Computed values

Calculations on the gas-phase dissociative ionization e⁻ + InCl3(NH3) → InCl3 + NH3⁺ + 2 e⁻ with B2GP-PLYP-D3(BJ)//ωB97X-D3(BJ) (remark: not checked against measurements) yield a thermochemical threshold energy at 0 K of 11.30 eV.
Calculations on interstitial O in amorphous InGaZnO4 of low density (5.24 g/cm³) (at a site where it rests at charge 0 as a peroxide ion, with O bonded to Ga at 1.99 Å, In at 2.21 Å, and O bonded to Zn at 2.07 Å, In at 2.25 Å, Zn at 2.29 Å, Fermi level at the conduction band minimum, against ½O2) with HISS (remark: a learned potential made the glass; not checked against measurements, and a related check on crystals missed; one site in one model) yield a formation energy (charge 0) of 0.72 eV.
With r²SCAN+rVV10, we obtain for the etch step *GeF2 + HF(g) → *GeF2-F + H (on 1 O) (HF splitting its H-F bond) on fluorinated rutile GeO2(110), with 5.6 terminal F and 5.6 bridging F per nm² (at a site with one Ge that starts bonded to O at 1.84, O at 1.84, O at 1.86, O at 1.86, F at 1.92 and F at 1.92 Å, 1.07 nm² cell) (remark: other bonds change too; sensitive to the slab's thickness; charges from the smooth valence density) a total Bader charge of the atoms that came from the gas (at the transition state) of 0.04 e.
Calculations on the H interstitial paired with a Ga dopant on an Al site in AlN (aluminium nitride) (q = +1, point group Cs) with r2SCAN (remark: the structure may be metastable in r2SCAN) yield a bond length H-N (at the defect) of 1.010 Å, a distance H···N (to the nearest acceptor that the defect's H faces) of 2.509 Å and a net spin moment of 0 μB.
Calculations on In on Hf's site in monoclinic HfO2 in P21/c (net spin 2 μB at charge +1 and 1 μB at charge 0) with HISS (remark: the same atoms are lower as another defect; the host also self-traps holes; such values missed their lab check) yield a vertical photoionization energy (hole release from charge +1) of 2.24 eV.
Calculations on the aqueous cleavage of the Si-H bond of Si(AsH2)(SiH3)(OH)-H (a cluster model of silicon with arsenic) by F⁻ (associative pathway, 3 additional explicit waters, etchant concentration 1 mol/L) with PBE0-D3(BJ)/SMD//B3LYP-D4 (remark: this method missed its lab check) yield a Gibbs energy barrier at 25 °C (largest rise from the reactants or any minimum reached first) of 85.1 kJ/mol and a log10 of the Eyring rate per bond in s⁻¹ (25 °C, 1 mol/L of etchant) of -2.1.
Calculations on an O atom (bonded to 3 In; 3.61 Å from the defect) at an O vacancy (charge +2; the missing O was bonded to 2 In and 1 Ga; nearest metals In at 2.1 Å, Ga at 2.4 Å, In at 2.8 Å, In at 3.1 Å and In at 3.5 Å) in indium gallium oxide (amorphous, 3 In per 1 Ga) with r2SCAN (remark: such values missed their lab check; a learned potential made the glass; includes a lasting rearrangement of the glass) yield a quadrupole coupling C_Q of ¹⁷O of 5.96 MHz and a field-gradient asymmetry η of 0.22.
Calculations on the aqueous cleavage of the In-N bond of [In(OH)3-NH2]⁻ (a cluster model of InN in an alkali) by acid hydrolysis with H3O⁺ (3 more waters included explicitly, 1 mol dm⁻³ etchant, proceeds by hydrolysis) with r²SCAN-D4/SMD//B3LYP-D4 (remark: this method missed its lab check; the change with temperature is unreliable; the metal has fewer neighbors than in many solids, so may react far more easily than its film; the metal may hold too few waters; ωB97M-V's barriers on metals are below measured ones) yield a log10 of the Eyring rate per bond in s⁻¹ (80 °C, 1 mol/L of etchant) of 6.3 and a log10 of the Eyring rate per bond in s⁻¹ (160 °C, 1 mol/L of etchant) of 7.6.
With CCSD(T)//ωB97X-D3(BJ), we obtain for the gas-phase dissociative electron attachment e⁻ + Si(O)HMe → SiHMe⁻ + O (remark: not checked against measurements) a thermochemical threshold energy at 0 K of 5.73 eV.
With HSE06-D3(BJ)//r²SCAN+rVV10, we obtain for the reaction O-H* + HfCl4 → O-HfCl3* + HCl (first ligand exchange) on OH-terminated α-cristobalite SiO2(101), 4.9 single SiOH/nm² (A = 1.63 nm² per surface cell) (remark: not checked against measurements) an adsorption energy before reaction (negative if bound) of -1.22 eV and a reaction energy (from the separated reactants to the separated products) of -0.73 eV.
Calculations on an O atom (bonded to 1 In and 3 Zn; 3.46 Å from the defect) at interstitial H (charge +1; as a hydroxyl; nearest metals Zn at 2.5 Å, In at 2.7 Å, In at 2.7 Å, In at 2.7 Å and Zn at 2.9 Å) in amorphous 2:1:3 indium-gallium-zinc oxide with LAK on r²SCAN geometries (remark: such values missed their lab check; a learned potential made the glass; includes a lasting rearrangement of the glass) yield a quadrupole coupling C_Q of ¹⁷O of -2.51 MHz.
With harmonic transition-state theory on RPBE//rev-vdW-DF2, we obtain for the reaction AlH(CH3)2I* + TiI3* → Ti(CH3)I3* + AlH(CH3)I* on Al-terminated γ-TiAl(110) (remark: an adsorbate has partly split; may include the slab's own magnetism; only an estimate, as no saddle converged) a log10 of the forward rate constant in s⁻¹ (200 °C, per site at unit coverages) of 9.1, a log10 of the forward rate constant in s⁻¹ (300 °C, per site at unit coverages) of 9.7 and a log10 of the forward rate constant in s⁻¹ (400 °C, per site at unit coverages) of 10.1.
Calculations on the metal atom (of those within 4 Å) whose 1s level changes most at interstitial H (charge +1) in indium zinc oxide (amorphous, 1 In per 2 Zn) with HSE06 ΔSCF on r²SCAN geometries (remark: not checked against measurements; a learned potential made the glass) yield a scatter (1σ) of the core-level In 3d binding-energy shift (over 4 sites where that is In) of 0.23 eV.
Calculations on the reaction IrCl(CO)3* + AlH3* → Ir(CO)3* + AlH3Cl* on the Al/Ir-terminated IrAl(110) surface with RPBE//rev-vdW-DF2 (remark: this method puts whole depositions too far uphill; a bond is so stretched that an adsorbate may be little more than its pieces) yield a reaction energy (each species adsorbed separately) of -1.29 eV.
Calculations on one triplet O2 molecule in a-SiO2 (1 OH per 6 Si, Si36O75H6 supercell) (at one cell's bottleneck, in a ring of 11 Si and 11 O atoms, centred 1.69 Å from the nearest atom of the undisturbed glass, closest contact O to O 2.45 Å, at the transition state) with r²SCAN+rVV10 (remark: the glass is a bond-switching model; the search can miss sites where the gas takes an electron or reacts) yield a Bader charge of the molecule of -0.03 e, a share of the free molecule's spin that stays on it of 0.98, a bond length in the molecule of 1.224 Å, a largest displacement of an atom of the glass of 1.80 Å, a strain energy of the glass of 0.49 eV and a strain energy that stays once the gas is removed of 0.03 eV.
Calculations on a vanadium dopant on a Ta site in B-ditantalum pentoxide with HSE06 (remark: this method missed its lab check on levels) yield a zero phonon line (electron capture at charge 0) of 2.44 eV, a relaxation energy (electron capture at charge 0) of 1.26 eV, a mean phonon energy (electron capture at charge 0) of 89 meV, a lower bound on the Huang Rhys factor (electron capture at charge 0) of 14.1, a classical barrier to nonradiative capture (electron capture at charge 0) of 0.28 eV and an emission peak if radiative (electron capture at charge 0) of 1.18 eV.
With optB88-vdW//rev-vdW-DF2, we obtain for CH2N* → HCN* + H* on the Al-terminated θ-CuAl2(001) surface (remark: not checked against measurements; the surface itself rearranges) a reaction energy (each species adsorbed separately) of 0.76 eV.
With PBE0-D3(BJ), we obtain for the gas-phase reaction CF4 → CF3 + F a reaction enthalpy at 298 K of 525.4 kJ/mol and a reaction entropy at 298 K and 1 bar of 162 J/(mol K).
Calculations on gaseous W(OMe) (name: methoxotungsten) with CCSD(T)//ωB97X-D3(BJ) (remark: not checked against measurements) yield an anion vertical detachment energy of 1.19 eV.
With PBEsol on r²SCAN geometries, we obtain for one impact of a neutral 25 eV Ar atom on Si(100)-(2×1) with F-saturated dimers (1 F on each dimer Si) (incident along the normal, on a line that passes 1.31 Å from Si 2.5 Å below the top and 0.63 Å from Si 3.9 Å below the top, slab at 0 K, at the moment of the greatest force on the projectile) (remark: not checked against measurements; one trajectory, not a mean) a potential energy (relative to the slab at rest and the projectile far away) of 9.19 eV.
With r²SCAN-D4//ωB97X-D3(BJ), we obtain for the gas-phase dissociative electron attachment e⁻ + GaMeBr → GaBr⁻ + CH3 (remark: not checked against measurements) a thermochemical threshold energy at 0 K of 0.46 eV.
Calculations on the reaction Ru(MeCp)2* + H* → Ru(MeCp)* + MeCpH* on Ru(0001) (MeCpH: 1-methylcyclopentadiene) with optB88-vdW//rev-vdW-DF2 (remark: this method puts whole depositions too far uphill) yield a reaction energy (each species adsorbed separately) of -1.62 eV.
With ωB97M(2)//PBE0-D3(BJ), we obtain for the gas-phase reaction GeH3(OEt) → GeH3(OH) + C2H4 (remark: not checked against measurements) a reaction enthalpy at 298 K of 60.3 kJ/mol.
With ωB97M-V//ωB97X-D3(BJ), we obtain for the reaction SnClBr2(g) → SnBr2(g) + Cl(g) (remark: not checked against measurements) a bond dissociation energy at 0 K of 1.96 eV.
With PBEsol, we obtain for 9R elemental lithium (remark: not checked against measurements) a product ρλ of resistivity and mean free path (constant mean free path, along a) of 9.66 ×10⁻¹⁶ Ω m², a product ρλ of resistivity and mean free path (constant mean free path, along c) of 9.51 ×10⁻¹⁶ Ω m² and a product ρλ of resistivity and mean free path (constant mean free path, averaged over directions) of 9.61 ×10⁻¹⁶ Ω m².
Calculations on zinc blende ZnO doped with 58.3% Mg on the cation sites (unstressed, disorder represented by a single Mg28Zn20O48 quasirandom cell) with PBEsol (remark: not checked against measurements) yield a lattice constant a of 4.559 Å.
Calculations on the reaction H* + H* → H2(g) (recombinative desorption) at neighbouring atoms of two dimers in one row (Si-H and Si-H) on H-covered Si(001)-2×1, with one As atom as the first atom's partner in its dimer (no H on As, 2.36 nm² cell) with transition-state theory on rev-vdW-DF2//r²SCAN+rVV10 (remark: r2SCAN+rVV10 missed its lab check on barriers) yield a log10 of the rate constant of crossing the barrier in s⁻¹ (400 °C) of -1.2, a log10 of the rate constant of crossing the barrier in s⁻¹ (600 °C) of 2.3, a log10 of the rate constant of crossing the barrier in s⁻¹ (800 °C) of 4.6 and a log10 of the rate constant of crossing the barrier in s⁻¹ (1000 °C) of 6.1.
Calculations on an O atom (neighbours Ga at 1.84 Å (which has 4 O), Ga at 1.92 Å (4 O), In at 2.25 Å (6 O); 2.44 Å from the defect) at interstitial H (charge -1; as H on metal; nearest metals Ga at 1.6 Å, Ga at 2.5 Å, Ga at 2.5 Å, In at 2.9 Å and Ga at 3.2 Å) in indium gallium oxide (amorphous, 1 In per 1 Ga) with LAK ΔSCF on r²SCAN geometries (remark: not checked against measurements; a learned potential made the glass; usually not the lowest form at this charge; without the cell's charged background, about 0.2 eV higher per unit of positive charge) yield a core-level O 1s binding-energy shift (relative to its element's mean in the defect-free film) of 0.32 eV.
Calculations on a Sc monovacancy in bixbyite scandium sesquioxide (charge -3, on the Sc site with 6 O at 2.12 Å, atom: O with 3 Sc at 1.97 to 2.08 Å, 2.4 Å from the defect) with HSE06 ΔSCF on r²SCAN geometries (remark: such values missed their lab check) yield a core-level O 1s binding-energy shift (relative to the perfect crystal) of -1.47 eV.
With B2GP-PLYP-D3(BJ)//ωB97X-D3(BJ), we obtain for the gas-phase dissociative electron attachment e⁻ + WCl5(SMe) → WCl4(SMe)⁻ + Cl (remark: not checked against measurements) a thermochemical threshold energy at 0 K of -0.83 eV.
With rev-vdW-DF2//r²SCAN+rVV10, we obtain for the reaction AsH3(g) → AsH2* + H* (dissociative adsorption; AsH2 goes to the Ga atom and H to the Si atom) at the two atoms of one dimer (bare Si and bare Ga) on clean Si(001)-2×1 (2.36 nm² cell) (remark: not checked against measurements; the adsorbed state is at another site) an adsorption energy before reaction (negative if bound) of -0.77 eV.
Calculations on an In atom (with a share of the trapped electrons; neighbours O at 2.09, 2.18, 2.23 and 2.49 Å; nearest metal Zn at 3.06 Å; 1.69 Å from the defect) at an O vacancy (charge 0; the missing O was bonded to 3 In and 1 Zn; nearest metals In at 1.7 Å, In at 2.1 Å, Zn at 2.3 Å, In at 2.4 Å and Zn at 3.3 Å) in amorphous 4:1:1 indium-gallium-zinc oxide with r2SCAN (remark: not checked against measurements; a learned potential made the glass; it may ionize in a larger cell; with the core hole its sign may differ) yield an initial-state In 1s binding-energy shift (relative to its element's mean in the defect-free film) of 0.22 eV and an initial-state In 1s binding-energy shift (relative to the same atom without the defect) of 0.30 eV.